First-principles data

Compound; System; Theory; Remark; Shortest molybdenum-molybdenum bond from adsorbate to surface [angstrom]; Shortest Cl-Mo distance (adsorbate Cl, surface Mo) [angstrom]; Shortest O-Mo distance (adsorbate O, surface Mo) [angstrom]; Maximum Mo-Cl bond length within the adsorbate [angstrom]; Molybdenum–oxygen bond length in the adsorbate [angstrom]
MoOCl3* on CH3-precovered Mo(110), 7.1 CH3 nm⁻²; 1.12 nm² cell; rev-vdW-DF2; the layer rearranges into a higher form than its reference, and a lower one may exist; 2.52; 2.56; 2.06; 2.55; 2.15